Calculated properties

Ta₂W₂Al (I4/mmm) was studied in PBEsol+SOC, where its density of states within about 0.2 eV of the Fermi energy equals 0.735 states/eV per atom. Au₄Si (I4̄2m) (-1.5% axial strain in the [110] direction) was studied in DFT-HSE06, where its theoretical band gap equals 0.0 eV. Within DFT-PBEsol, MoRh₂Al (I4/mmm) is found to have a mass density of 9.739 g/cc, an average distance from each atom to its closest neighbor of 2.681 Å, a unit-cell parameter a of 3.905 Å, a c-axis lattice parameter of 7.350 Å and a mean distance between the molybdenum site and the 12 closest atoms of 2.708 Å. Within optB88-vdW, Ni₂PtMn (P4/mmm) (constrained to the Ni₂PtPd lattice) is found to have a magnetization M of 1.2 μ_B/atom. Within DFT-r2SCAN, Cs₂KRbSe₂ (P4̄m2) is found to have a frequency of the lowest Γ-point optical mode (negative values denote imaginary frequencies) of 37.63 cm^-1, an orientationally averaged electronic relative permittivity ε_r,∞ of 3.202, a polarization-averaged long-wavelength refractive index of 1.790 and a Δn (n_e − n_o) of 0.000. Within DSH, Ba₂LuSbO₆ (Fm3̄m) is found to have a theoretical E_g (direct) of 6.767 eV. Within optB88-vdW, ordered WTe₁.₅Se₀.₅ (Cm) is found to have a directionally averaged hole effective mass (harmonic mean) of 1.162 mₑ. YCuOSe (P4/nmm) was studied in SevenNet-l3i5 (machine-learned potential), where its frequency of the lowest Γ-point optical mode (negative values denote imaginary frequencies) equals 50.18 cm^-1. O (Cmcm) (under 6 GPa) was studied in HSE06+D3 (remark: without LO-TO splitting), where its top zone-centre optical mode equals 1742 cm^-1. Ti₄MgC₂P (P6̄m2) was studied in PET-OMat-S (machine-learned potential), where its formation energy equals -0.8 eV per atom. HfNb₃Ga₂N₂ (P3m1) was studied in SevenNet-0 (machine-learned potential), where its formation energy equals -0.8 eV per atom. Within r2SCAN+SOC, AgGaTe₂ (R3m) (constrained to the AgInTe₂ lattice) is found to have a density of states within about 0.2 eV of the Fermi energy of 0.205 states/eV per atom and a mean Fermi velocity ⟨v_F⟩ of 2.715 10⁵ m/s. Within optB86b-vdW, CaVSb₂ (R3m) is found to have a theoretical band gap of 0.0 eV. Within DFT-PBEsol, W₂Nb₂GeSi₇ (P4mm) is found to have a frequency of the lowest Γ-point optical mode (negative values denote imaginary frequencies) of 87.46 cm^-1, a basal-plane resistivity due to electron-phonon scattering at 300 K of 12.49 μΩ-cm, a phonon-induced electrical resistivity in the c direction at 300 K of 46.52 μΩ-cm, an electron-phonon coupling constant λ of 0.191 and an electron mean free path λ (300 K) of 13.12 nm. rock-salt AgBr was studied in PET-OMAD-S (machine-learned potential), where its longitudinal sound velocity v_l (polycrystalline) equals 3.044 km/s, its polycrystalline transverse sound velocity equals 1.172 km/s and its elastic-constant Debye temperature T_D equals 139.4 K. Experimentally, it has a longitudinal speed of sound of 3.06 km/s (low temperature, LA phonon velocity near zone centre) and a Debye temperature of 144 K (298 K, calorimetric, room temperature fit). InAl₄N₂P₃ (R3m) ((101̄0) biaxial strain, ε = +2%) was studied in HISS+SOC, where its theoretical band gap equals 0.8 eV.